{"compound": "La2YAg", "space_group": "I4/mmm", "method": "r²SCAN", "mean density of states in a window of roughly ±0.2 eV centred on EF [states/eV per atom]": 1.130}
{"compound": "Al5P4Sb", "space_group": "R3m", "system": "+1.5% strain applied along the [0001] axis", "method": "HSE06", "mean strain normal to the load axis [%]": -0.288}
{"compound": "Ba7AlBi2O2", "space_group": "I4/mmm", "method": "MACE-MPA-0 (machine-learned potential)", "Voigt–Reuss–Hill shear modulus [GPa]": 16.51, "E_Hill [GPa]": 42.18, "elastic stiffness coefficient c11 [GPa]": 57.38, "elastic stiffness coefficient c12 [GPa]": 18.63, "elastic stiffness coefficient c13 [GPa]": 19.66, "elastic stiffness coefficient c33 [GPa]": 53.65}
{"compound": "BaO4", "space_group": "C2/c", "method": "LAK", "remark": "doubtful: the average over energy may be far from the value at the Fermi level itself, and can even change the other way", "mean density of states in a window of roughly ±0.2 eV centred on EF [states/eV per atom]": 1.073}
{"compound": "Ba2Pd3O5", "space_group": "Cmmm", "method": "HSE06", "remark": "doubtful: it includes the strain energy of another functional's geometry", "formation enthalpy [eV atom⁻¹]": -1.4}
{"compound": "Cu2MnHfS4", "space_group": "I-42m", "system": "ε_biax = +2% in the (010) plane", "method": "r2SCAN+rVV10", "CBM effective mass [m0]": 1.26}
{"compound": "HfMnCoPt", "space_group": "Pmmm", "method": "r2SCAN-L", "mean density of states in a window of roughly ±0.2 eV centred on EF [states/eV per atom]": 0.477, "Fermi velocity averaged over the Fermi surface [10⁵ m/s]": 3.959, "spin polarization ratio near the Fermi energy [%]": -78.96, "maximum local spin moment [μB]": 3.282}
{"compound": "CrRu2MoN4", "space_group": "P3m1", "method": "BLYP", "mean density of states in a window of roughly ±0.2 eV centred on EF [states/eV per atom]": 0.706}
{"compound": "NbMo", "space_group": "Pm-3m", "system": "-3% strain applied along the [110] axis", "method": "AM05", "volume [Å^3/atom]": 16}
{"compound": "Ti3Co2Cu2Al", "space_group": "Pmm2", "method": "PET-OMat-S (machine-learned potential)", "remark": "without LO-TO splitting", "top zone-centre optical mode [cm-1]": 302}
{"compound": "rhombohedral LaAlO3", "space_group": "R-3c", "method": "r²SCAN", "CBM effective mass [m0]": 0.71}
{"compound": "Ni2CuAl4", "space_group": "R-3m", "method": "SOGGA", "mean density of states in a window of roughly ±0.2 eV centred on EF [states/eV per atom]": 0.473}